Calculated properties

Formula  Space group  Case  Method  Remark  Result
C  Fd-3m, #227  substitutional cobalt (Co_C), charge 0, spin 1/2, about C2v symmetry, nucleus: Co with 4 C at 1.73 to 1.75 Å, part of the defect and with the most spin  DD-PBE0 on HSE06 geometries  not checked against measurements  quadrupole coupling eQVzz/h of ⁵⁹Co -162 MHz
antipolar orthorhombic (Pbca) HfO2 with La on 12.5% of the cation sites, Si on 6.25% of the cation sites and compensating vacancies on 3.12% of the O sites  -  stress-free, one quasi-random Hf26La4Si2O62 cell  DFT (LDA)  not checked against measurements  energy relative to the polar Pca21 phase -5.7 meV per formula unit
elementary reaction AlH2(Cp)* → AlH2* + (Cp)* at the Al/Co-terminated (110) face of CoAl  -  -  rev-vdW-DF2  this method missed its lab check; an adsorbate's ring lies on the surface, and has nearly left its metal; the program warned about an electronic state  activation barrier from the adsorbed reactant 0.64 eV
Ru(0001), with a quarter layer of O in hcp hollows (2×2)  -  recoil ejection of O from the surface, recoil of the topmost O atom (3 O-Ru bonds to the surface) at 25° to the outward normal, random open azimuth, 1.01 nm² supercell at 0 K  DFT-r2SCAN  -  mean length of its O-Ru bonds to the surface (before the kick) 2.00 Å; Bader charge of the kicked O (before the kick) -0.87 e; mean Bader charge of the Ru bonded to it (before the kick) 0.22 e
elementary step SiCH3(ads) + H(ads) → CH4(ads) + Si(ads) on W(110)  -  -  rev-vdW-DF2  not checked against measurements  reaction energy (each species adsorbed separately) 0.86 eV
the reaction MoO2Cl* → MoOCl* + O* on Si-terminated Mo3Si(110) precovered with 8.9 O per nm²  -  1.35 nm² cell  rev-vdW-DF2  this method missed its lab check on clean surfaces' barriers; the surface itself rearranges; the layer rearranges into a higher form than its reference, and a lower one may exist; the layer has a lower arrangement that the search missed; the barrier may be far too high, as the path may not begin at the reactant's lowest pose  activation barrier from the adsorbed reactant 0.60 eV
gallium zinc oxide (amorphous, 2 Ga per 1 Zn)  -  H atom (neighbours Zn at 1.76 Å (which has 3 O), Ga at 1.80 Å (3 O); nearest O at 2.64 and 2.67 Å) at an O vacancy holding one H (charge 0; as H on metal; the missing O was bonded to 2 Ga and 1 Zn; nearest metals Ga at 1.8 Å, Zn at 2.0 Å, Ga at 2.4 Å, Ga at 2.6 Å and Zn at 3.2 Å)  DFT-r2SCAN  not checked against measurements; a learned potential made the glass; it may ionize in a larger cell; this form is never the stable one in HSE06  isotropic ¹H hyperfine coupling 105 MHz; principal ¹H hyperfine value (smallest in size) 99.0 MHz; principal ¹H hyperfine value (middle in size) 100 MHz; principal ¹H hyperfine value (largest in size) 115 MHz
amorphous indium gallium zinc oxide with an atomic ratio of In:Ga:Zn = 1:4:1  -  O atom (bonded to 2 In, 1 Ga and 1 Zn; 3.59 Å from the defect) at interstitial H (charge -1; as H on metal; nearest metals Ga at 1.6 Å, Zn at 2.4 Å, Ga at 2.8 Å, Zn at 2.9 Å and Ga at 3.0 Å)  DFT-r2SCAN  such values missed their lab check; a learned potential made the glass; usually not the lowest form at this charge  quadrupole coupling C_Q of ¹⁷O 2.03 MHz; field-gradient asymmetry η 0.76
β-Ga2O3  -  carbon on the oxygen site paired with an interstitial lithium atom (C_O–Li_i), charge 0, spin 1/2, on the O site with 4 Ga at a mean 2.01 Å, about C1 symmetry, nucleus: Ga with 5 O at 1.95 to 2.17 Å and 1 C at 2.05 Å, 2.05 Å from the atom with the most spin  r²SCAN on HSE06 geometries  this charge is never the stable one; the isotropic part lacks core polarization; in a test radical the isotropic part was over 25% off the all-electron value  isotropic ⁶⁹Ga hyperfine coupling a 60.7 MHz; axial ⁶⁹Ga hyperfine coupling b (A∥ = a + 2b) 10.5 MHz
gas-phase dissociative ionization e⁻ + InMe2(nBu) → InMe(nBu)⁺ + CH3 + 2 e⁻  -  -  CCSD(T)//ωB97X-D3(BJ)  not checked against measurements  thermochemical threshold energy at 0 K 8.29 eV
isolated slab with 2 metal-atom layers built from bulk ferroelectric Pca21 HfO2 in the (111) orientation  -  polar c axis, 4 O replaced with F (2 F per O) on each face of a 45 Å² surface cell  one-shot HSE06 on r²SCAN+rVV10 orbitals and geometries  this method missed its lab check; it may have no barrier to the lower form; only metastable; the k-mesh can miss a band edge  ionisation energy (from the bulk band edge, polarization's positive face) 10.57 eV; ionisation energy (from the bulk band edge, polarization's negative face) 10.99 eV
indium gallium oxide (amorphous, 1 In per 2 Ga)  -  O atom (bonded to 1 In and 3 Ga at 1.95 to 2.19 Å), no defects, quench #3  DFT-r2SCAN  such values missed their lab check; a learned potential made the glass  quadrupole coupling C_Q of ¹⁷O 2.67 MHz; field-gradient asymmetry η 0.67
Al0.75Sc0.25N in the flat-layer P6_3/mmc-type hexagonal structure (planarity imposed), with Zn on 8.33% and Ti on 8.33% of cation sites  -  fully relaxed, single Al28Sc12Ti4Zn4N48 SQS  DFT-PBEsol  not checked against measurements  lattice constant a 3.421 Å; lattice constant c 4.292 Å
4H-SiC  P63mc, #186  arsenic on the silicon site paired with vanadium on the silicon site, first defect on the hexagonal (h) and second on the cubic (k) Si site, net magnetic moment 0 μB when the charge is +2 and 1 μB when it is +1  DFT-r2SCAN  the pair isn't bound at some charges; such barriers missed their lab check, and real ones can be far lower  classical capture barrier from the configuration-coordinate curves (hole capture at charge +1) 0.03 eV; Marcus capture barrier (hole capture at charge +1) 0.03 eV
corundum (Al2O3)  -  nitrogen on the oxygen site paired with zirconium on the aluminum site (N_O–Zr_Al), spin-1/2 center with charge +1 and roughly C1 symmetry  DD-PBE0 on HSE06 geometries  -  net spin on all the Al atoms 0.01 electrons; net spin on all the N atoms 0.83 electrons; net spin on all the O atoms 0.14 electrons; net spin on all the Zr atoms 0.02 electrons
SiHCl2* on Si-terminated tetragonal WSi2(112) with O* preadsorbed at 12.9 nm⁻²  -  1.24 nm² of surface per periodic cell  r²SCAN+rVV10//rev-vdW-DF2  the same calculation in rev-vdW-DF2 missed its lab check on clean surfaces; the surface itself rearranges; may include a further rebuilding of the surface  formation energy (against HCl(g), SiH4(g) and H2(g)) -2.03 eV
β-phase Si3N4 (0001) surface with areal densities of 6.0 NH2/nm² and 6.0 NH/nm²  -  band of the N-H stretch of weakly hydrogen-bonded NH bonded to two Si (one mode per cell) at the reacting site after the step N-H* + SiCl4 → N-SiCl3* + HCl, cell covering 1.5 square nanometres  rev-vdW-DF2  the product may have lower forms  mean length of the stretching bonds 1.026 Å
O vacancy filled by one H in amorphous In-W-Zn oxide, In:W:Zn atomic ratio 3:1:2  -  q = 0, H–In = 1.78 and 2.37 Å, nearest O at 2.73 Å from H  DFT-r2SCAN  a learned potential made the glass  Bader charge of H -0.37 e
(101) surface of α-cristobalite SiO2 with a single-silanol density of 4.9 nm⁻²  -  surface O atom (bonded to Si, and to Si of the adsorbate; 0.3 Å below the adsorbate-free surface's top heavy atom) beside the adsorbed product of the step O-SiH2Me* + O3 → O-SiHMe(OOOH)* (earlier: SiH3Me binds at O-H and loses H as H2), adsorbate coverage of 0.61 per nm²  HSE06 ΔSCF on r²SCAN+rVV10 geometries  its lab check passed, but had no case like this; the product may have lower forms  core-level O 1s binding energy (from the vacuum level of the adsorbate-free surface, calibrated to one measured line) 537.82 eV; core-level O 1s binding-energy shift (relative to the substrate's own line) -0.13 eV
the aqueous cleavage of the Si-N bond of Si(NH2)F2-NHSiH3 (a cluster model of silicon nitride) by HF with HCl  -  3 further explicit waters, etchant at 1 mol/L, its parts already together, associative path  r²SCAN-D4/SMD//B3LYP-D4  this method missed its lab check; probably overstates the barrier, as another protonated group would leave first; ωB97M-V's Si-N barriers are far below those from measured etch rates  Gibbs energy barrier at 25 °C (largest rise from the reactants or any minimum reached first) 55.0 kJ/mol; log10 of the Eyring rate per bond in s⁻¹ (25 °C, 1 mol/L of preassociated etchant) 3.2
rhombohedral LaAlO3  R-3c  Mg on Al's site next to a vacancy of O, in its lowest form at each charge  DFT-HSE06  rough, as the host's stress is far from linear; the supercell may bias an open shell's anisotropy; not checked against measurements  slope of the formation energy with tensile biaxial strain in the (001) plane (charge 0) -98 meV/%; slope of the formation energy with tensile strain under uniaxial stress along [100] (charge 0, minimum over orientations) -58 meV/%; slope of the formation energy with tensile strain under uniaxial stress along [100] (charge 0, maximum over orientations) -1 meV/%
a single Al adatom on monolayer h-BN  -  -  r²SCAN+rVV10  this method missed its lab check on barriers  hopping diffusion barrier in the easiest direction 0.028 eV
ordered Hf0.5Zr0.5O2  Pc, #7  cobalt on the hafnium site (Co_Hf), polar orthorhombic phase, Hf and Zr in alternate (001) planes, charge -1, spin 2, about C1 symmetry, nucleus: Co with 6 O at 1.86 to 2.22 Å, part of the defect and with the most spin  DD-PBE0 on HSE06 geometries  transition-metal guests' couplings missed their lab check; the orbital term is left out, and may be large  isotropic ⁵⁹Co hyperfine coupling a -155 MHz; axial ⁵⁹Co hyperfine coupling b (A∥ = a + 2b) 46.2 MHz
amorphous indium gallium zinc oxide with an atomic ratio of In:Ga:Zn = 3:2:1  -  O atom (bonded to 3 In and 1 Ga; 2.80 Å from the defect) at an O vacancy with two H 2.1 and 4.1 Å away (charge +2; as one H on metal and a hydroxyl; the missing O was bonded to 1 In and 2 Ga; the metals nearest to the vacant site are Ga at 2.4 Å, In at 2.5 Å, Ga at 2.6 Å, In at 3.2 Å and In at 3.3 Å)  DFT-r2SCAN  such values missed their lab check; a learned potential made the glass; the sign means little, as η is near 1  quadrupole coupling C_Q of ¹⁷O 1.38 MHz; field-gradient asymmetry η 1